Computed values

NH₂/NH-bearing a-Si₃N₄ in a rearranged geometry after 1.7 NH₂ → Cl substitutions per nm², lateral cell area of 1.16 nm² by r2SCAN+rVV10 (remark: from a provisional projection; one patch of a glass that a learned potential made) => mean ICOHP of the intact back bonds to N before the modification (surface Si bonded to 1 Cl of the added atoms) -7.89 eV, mean ICOHP of the intact back bonds to N after the modification (surface Si bonded to 1 Cl of the added atoms) -8.03 eV